Calculated properties

Within PBEsol, TiWO5 (Amm2) is found to have an energy of formation of -2.49 eV per atom.
Within B3PW91, LaGaTe3 (#156) is found to have a computed band gap of 1.00 eV.
Within PBEsol, Ba2ZrPbO6 (P4/mmm) (+2.4% biaxial strain in the (001) plane, other dimensions held) is found to have a mean electron mass of 0.18 electron masses.
In2Ga2AlSb5 (R3m) (+1.5% biaxial strain in the (0001) plane, other dimensions held) was studied in PBE (remark: without LO-TO splitting), where its top optical phonon equals 293 cm⁻¹.
CaPd2Ge2 (#139) was studied in SevenNet-0 (machine-learned potential), where its volume equals 19.4 Å³ per atom.
Within EAM (force field), Ta2MoCo9 (#160) is found to have a volume of 12.2 Å³ per atom.
Y4PO4I (#12) was studied in LDA (remark: doubtful: it includes the strain energy of another functional's geometry), where its energy of formation equals -3.23 eV per atom.
MoVS4 (#187) was studied in r2SCAN, where its density of states within about 0.2 eV of the Fermi level equals 0.137 states/eV per atom, its spin polarisation near the Fermi level equals -53.14 % and its largest spin moment on one atom equals 0.917 μB.
KLaHf2O6 (#123) was studied in r2SCAN (remark: doubtful), where its hole mass (harmonic mean over directions) equals 1.599 m_e.
Ba2ScTaO6 (#25) was studied in rSCAN (remark: doubtful: it includes the strain energy of another functional's geometry), where its energy of formation equals -3.42 eV per atom.
LiLaTi2O6 (#121) was studied in LDA+U+SOC, where its computed band gap equals 2.51 eV.
ZnGeO2 (#36) was studied in revPBE, where its computed smallest direct gap equals 2.083 eV.
Within LDA, PbSiF6 (R-3) (-0.5% biaxial strain in the (10-10) plane) is found to have a volume of 12.5 Å³ per atom.
Within HSE06@PBE, cubic perovskite CaHfO3 (Pm-3m) is found to have a computed smallest direct gap of 5.687 eV.
Within r2SCAN, ordered CuIn0.25Ga0.75O2 (#164) (+2.25% shear strain between [11-20] and [0001]) is found to have a mean electron mass of 0.56 electron masses.
Zr3PtSi4 (#6) was studied in PBEsol, where its mean distance from the Pt site to its 7 nearest neighbours equals 2.698 Å.